Calculated properties

Within LDA, orthorhombic CoNi2Si6(110) (Immm, no. 71) (12.3 Å slab) is found to have a density of states within about 0.2 eV of the Fermi energy of 0.196 states/eV per atom.

A sheet of TiSnSe4 (P2/m) (2 layers) was studied in PBE+D3(BJ), where its density of states within about 0.2 eV of the Fermi energy equals 0.225 states/eV per atom.

Within PBE+U, monoclinic LiCo2GaO4(010) (C2/m, no. 12) (5.7 Å slab) is found to have a density of states within about 0.2 eV of the Fermi energy of 0.501 states/eV per atom.

Within LDA, the (010) surface of WMo (Cmmm) (11.1 Å film) is found to have a density of states within about 0.2 eV of the Fermi energy of 0.799 states/eV per atom.

hexagonal RuIr(11-20) (P-6m2, no. 187) (6.8 Å slab) was studied in PW91, where its density of states within about 0.2 eV of the Fermi energy equals 1.413 states/eV per atom.

tetragonal SrAuSi3(100) (I4mm, no. 107) (6.6 Å slab) was studied in BLYP, where its density of states within about 0.2 eV of the Fermi energy equals 0.479 states/eV per atom.

A sheet of PbSiCSn (Pmm2) (1 layer) was studied in vdW-DF-cx, where its density of states within about 0.2 eV of the Fermi energy equals 0.243 states/eV per atom.

Within PBEsol, a (001) surface slab of PtNi2 (approx. thickness: 12 Å, orientation: {110} (parent cubic basis)) is found to have a density of states within about 0.2 eV of the Fermi energy of 1.652 states/eV per atom, a degree of spin polarisation around E_F of -67.19 % and a largest single-site spin moment (m_max) of 0.819 μB.

Within r2SCAN, rhombohedral TaVC2(10-10) (R-3m, no. 166) (5.3 Å slab) is found to have a density of states within about 0.2 eV of the Fermi energy of 0.368 states/eV per atom.

Within PBEsol, the (10-10) surface of Hf2ZrCN2 (P-3m1) (11.3 Å film) is found to have a density of states within about 0.2 eV of the Fermi energy of 0.280 states/eV per atom.

Within PBEsol, a 2D slab of Sn3Ge3H2 is found to have a density of states within about 0.2 eV of the Fermi energy of 0.050 states/eV per atom.

Within LDA, monoclinic CoNiGeSi(010) (P21/m, no. 11) (8.1 Å slab) is found to have a density of states within about 0.2 eV of the Fermi energy of 0.578 states/eV per atom.

A (010) surface slab of CaSb2 (approximately 9 Å thick, with La on the outermost Ca sites) was studied in PBE (remark: doubtful), where its density of states within about 0.2 eV of the Fermi energy equals 0.438 states/eV per atom.

Within SCC-DFTB (tight binding), 2H-Ag(10-10) (9.9 Å slab) is found to have a density of states within about 0.2 eV of the Fermi energy of 0.305 states/eV per atom.

Within LDA, the (11-20) surface of Si3C (R3m) (16.5 Å film) is found to have a density of states within about 0.2 eV of the Fermi energy of 0.224 states/eV per atom.

monoclinic Hf2V2CN3(010) (C2/m, no. 12) (6.1 Å slab) was studied in r2SCAN, where its density of states within about 0.2 eV of the Fermi energy equals 0.555 states/eV per atom.

Within WC, the (111) surface of L12 MgAg3 (Pm-3m) (7.1 Å film) is found to have a density of states within about 0.2 eV of the Fermi energy of 0.433 states/eV per atom.

Within PBEsol, the (010) surface of VW2CN2 (Amm2) (4.3 Å film) is found to have a density of states within about 0.2 eV of the Fermi energy of 0.748 states/eV per atom.

orthorhombic Ta2C(001) (Pbcn, no. 60) (5.4 Å slab) was studied in PBEsol, where its density of states within about 0.2 eV of the Fermi energy equals 0.843 states/eV per atom.

Within PBEsol, the (110) surface of Cu (Fm-3m) (6.3 Å film) is found to have a density of states within about 0.2 eV of the Fermi energy of 0.280 states/eV per atom.

Within r2SCAN, a (101) surface slab of NiFe (slab thickness ca. 10 Å, Miller indices {111} in the underlying cubic lattice, Al substitution at the outermost Fe positions) is found to have a density of states within about 0.2 eV of the Fermi energy of 0.519 states/eV per atom, a degree of spin polarisation around E_F of -37.35 % and a largest single-site spin moment (m_max) of 3.009 μB.

tetragonal RuCoAl2(110) (P4/mmm, no. 123) (6.2 Å slab) was studied in PBEsol, where its density of states within about 0.2 eV of the Fermi energy equals 0.956 states/eV per atom, its degree of spin polarisation around E_F equals -36.42 % and its largest single-site spin moment (m_max) equals 0.601 μB.

Within PBEsol, a (111) film of Rb2SbCl6 (about 12 Å thick, with Cs for the outermost Rb) is found to have a density of states within about 0.2 eV of the Fermi energy of 0.377 states/eV per atom.

The (010) surface of TiNbO4 (Cmmm) (10.2 Å film) was studied in PBE, where its density of states within about 0.2 eV of the Fermi energy equals 0.619 states/eV per atom.